At the r²SCAN level, LiPdSn<sub>2</sub> [Fm-3m, cubic] (remark: without LO-TO splitting) shows a highest phonon wavenumber at q = 0 (without LO–TO splitting) of 264 cm^-1.

According to MACE-MPA-0 (machine-learned potential), Hf2ZrCN2 [I4mm] (remark: without LO-TO splitting) has a highest phonon wavenumber at q = 0 (without LO–TO splitting) of 545 cm^-1.

According to r²SCAN, TiSi<sub>3</sub>O<sub>8</sub> [C2/m, monoclinic] (remark: without LO-TO splitting) has a highest phonon wavenumber at q = 0 (without LO–TO splitting) of 912 cm^-1.

According to MACE-MPA-0 (machine-learned potential), ZrWSi4 [F222] (remark: without LO-TO splitting) has a highest phonon wavenumber at q = 0 (without LO–TO splitting) of 375 cm^-1.